Computed values

NiBi₃ [Pnma, #62], (010) surface, 6.1 Å film
functional: r2SCAN
γ_surf: 0.42 J/m²

NaZnSeH [R-3m], neutral Na vacancy (next to 6 Se), 32-atom cell, from the pure elements
functional: SOGGA
formation energy E_f: 2.59 eV